Simulation summary

Within DFT-r2SCAN, GaGeN2Ti4 in P-6m2, hexagonal is found to have a lattice parameter along the a axis of 3.007 Å, a lattice parameter c of 13.09 Å, a mass density of 5.865 g cm⁻³ and an avg. NN distance rNN of 2.246 Å.
C3Nb2Ti in Immm, orthorhombic was studied in r2SCAN+SOC, where its formation enthalpy equals -0.84 eV per atom.